DFT results

r2SCAN+D3(BJ) run on indium(II) sulfide in #194, started as NiAs type finished: density of states within about 0.2 eV of the Fermi level = 0.326 states/eV per atom, mean Fermi velocity = 7.497 10⁵ m/s